First-principles data

1. InAs (space group F-43m), coherent twin interface on the (111) plane, a rotation twin, with 2×10²⁰ free holes per cm³: DFT (r2SCAN) expansion normal to the fault plane 0.016 Å
2. TiSi$_2$ (space group Fddd), (001) stacking fault, with a shift of 1/4[110], axes b < a < c: DFT (r2SCAN) (remark: rough) expansion normal to the fault plane 0.08 Å
3. Rh (space group Fm-3m), coherent twin interface on the (111) plane, under 2% compressive biaxial strain in the plane: DFT (r2SCAN) (remark: rough) expansion normal to the fault plane 0.01 Å
4. ISF on (111) in a chemically disordered fcc Ag$_{0.75}$Pd$_{0.25}$ alloy, without segregation: DFT (r2SCAN) (remark: rough) dilation normal to the fault plane 0.01 Å